compound & method & remark & result \\
\hline
Sr adatom on free-standing 1L 1H-WS2 with one top-face S atom exchanged for O & r²SCAN+rVV10 & not checked against measurements; assumes that the spin changes freely & crossing barrier from the upper face to the lower face, with the landed adatom as initial state 8.84 eV; penetration barrier from below, relative to the landing site 8.04 eV \\
one Pb atom on free-standing single-layer h-BN with a tetravacancy (one N and its three neighbours) having 6 H-terminated rim atoms, one H each & r²SCAN+rVV10 & not checked against measurements; assumes that the spin changes freely & through-plane migration barrier across the sheet from the landing site 1.97 eV \\
1T-ZrS2 monolayer, free-standing, with one top-side S point vacancy and one Cd atom & rev-vdW-DF2 on r²SCAN+rVV10 geometries & not checked against measurements; assumes that the spin changes freely & crossing barrier from the upper face to the lower face, with the landed adatom as initial state 3.15 eV; penetration barrier from below, relative to the landing site 2.41 eV \\
1T-HfSe2 monolayer, free-standing, with one top-side Se point vacancy and one Sc atom & r²SCAN+rVV10 & not checked against measurements; may not be converged & crossing barrier from the upper face to the lower face, with the landed adatom as initial state 2.14 eV; penetration barrier from below, relative to the landing site 2.11 eV \\